- Sr2SnPbSi (Pm): r²SCAN shortest distance from Pb to its first shell of neighbours 2.698 Å, longest distance from Pb to its first shell of neighbours 2.698 Å
- Pb2Sn2Se2STe (Cm): HSE06 shortest distance from Pb to its first shell of neighbours 2.926 Å, longest distance from Pb to its first shell of neighbours 3.334 Å
- PbSn2ZnS4 (Cm): r²SCAN shortest distance from Pb to its first shell of neighbours 2.724 Å, longest distance from Pb to its first shell of neighbours 3.334 Å
- PbBrI (P21/m): r²SCAN+rVV10 shortest distance from Pb to its first shell of neighbours 3.050 Å, longest distance from Pb to its first shell of neighbours 3.227 Å
- Pb2O3 (P21/c): r²SCAN shortest distance from Pb to its first shell of neighbours 2.114 Å, longest distance from Pb to its first shell of neighbours 3.058 Å
- PbHfO3 (R3m), at 10 GPa: HSE06 (remark: doubtful: two programs disagree under PBEsol) shortest distance from Pb to its first shell of neighbours 2.444 Å, longest distance from Pb to its first shell of neighbours 2.444 Å
- PbBr3 (C2/m): r²SCAN+rVV10 shortest distance from Pb to its first shell of neighbours 2.980 Å, longest distance from Pb to its first shell of neighbours 3.211 Å